At the r2SCAN meta-GGA level, Nb3ScO6 (space group P6322) shows a rigidity modulus of 118 GPa and an elastic modulus (E) of 289 GPa.
According to r2SCAN meta-GGA, SiPoO4 (space group I41/amd) has a rigidity modulus of 67 GPa and an elastic modulus (E) of 178 GPa.
At the r2SCAN meta-GGA level, InTlCs2F6 (space group Fm-3m) shows a rigidity modulus of 13 GPa and an elastic modulus (E) of 36 GPa.
According to r2SCAN meta-GGA, Sn22GdSbO48 (space group Cm) has a rigidity modulus of 95 GPa and an elastic modulus (E) of 247 GPa.
According to r²SCAN+rVV10, SnMgCs2Se4 (space group I-42m) has a rigidity modulus of 13 GPa and an elastic modulus (E) of 33 GPa.
According to r2SCAN meta-GGA, BaSc4GeN3 (space group Cmcm) has a rigidity modulus of 45 GPa and an elastic modulus (E) of 107 GPa.
According to r²SCAN+rVV10, stibioclaudetite (SbAsO3) has a rigidity modulus of 19 GPa and an elastic modulus (E) of 45 GPa.
According to r²SCAN+U+rVV10, Re2W5O22 (space group P-1) has a rigidity modulus of 34 GPa and an elastic modulus (E) of 80 GPa.
According to r2SCAN meta-GGA, CuBaB2O5 (space group C2) has a rigidity modulus of 26 GPa and an elastic modulus (E) of 69 GPa.
At the r2SCAN meta-GGA level, NbTaC (space group P21/m) shows a rigidity modulus of 130 GPa and an elastic modulus (E) of 334 GPa.
At the r²SCAN+U level, GeV2MoO10 (space group P4/n) shows a rigidity modulus of 34 GPa and an elastic modulus (E) of 77 GPa.
According to r2SCAN meta-GGA, Be12LaSi (space group C2/m) has a rigidity modulus of 115 GPa and an elastic modulus (E) of 256 GPa.
At the r2SCAN meta-GGA level, ReOsPt2Ag2 (space group P2/m) shows a rigidity modulus of 78 GPa and an elastic modulus (E) of 210 GPa.
According to r2SCAN meta-GGA, ZrScC2 (space group R-3m) has a rigidity modulus of 121 GPa and an elastic modulus (E) of 299 GPa.
At the r2SCAN meta-GGA level, Ca3Cd2As2Se2 (space group R-3m) shows a rigidity modulus of 34 GPa and an elastic modulus (E) of 84 GPa.
At the r²SCAN+rVV10 level, AlGa2BaLiN4 (space group I4/m) shows a rigidity modulus of 83 GPa and an elastic modulus (E) of 204 GPa.